{"formula": "a-InGaZnO4 (cooling rate 270 K/ps)", "case": "Ga atom (bonded to 4 O at 1.84 to 1.92 Å), sample 5, generated by quenching, no defect introduced", "xc": "LAK on r²SCAN geometries", "remark": "such values missed their lab check; a learned potential made the glass", "C_Q(⁷¹Ga) [MHz]": 23.7}